According to GGA-PBEsol, the AgPd2Zr(110) surface in P4/mmm, tetragonal (7.3-Å-thick slab) has a workfunction of 4.44 eV.
According to LDA, a (110) film of PtZnIn (about 11 Å thick, with Al for the outermost In) (remark: doubtful: the k-mesh, or the interpolation on it, may be too coarse) has a workfunction of 4.31 eV.
According to GGA-PBEsol, the ZnCo2Ge(110) surface in P4/mmm, tetragonal (6.0-Å-thick slab) has a workfunction of 4.85 eV.
At the HISS level, the (010) surface of TiRh in Cmcm (9.3 Å film) shows a workfunction of 4.25 eV.
At the GAM level, the ZnTiZr4(101) surface in P4/mmm, tetragonal (9.0-Å-thick slab) shows a workfunction of 3.32 eV.
At the GGA-PBEsol level, the Ga10PdSr2(101) surface in I4/mmm, tetragonal (4.3-Å-thick slab) shows a workfunction of 3.91 eV.
At the GGA-PBEsol level, the Ag5Se2S(100) surface in Imm2, orthorhombic (4.4-Å-thick slab) (remark: doubtful: the cells may differ in a second way, such as a distortion that only some of them made, so their differences needn't come from the stated change) shows a workfunction of 5.32 eV.
At the HISS level, the (010) surface of MgPdF4 in Cmmm (10.0 Å film) shows a workfunction of 5.86 eV.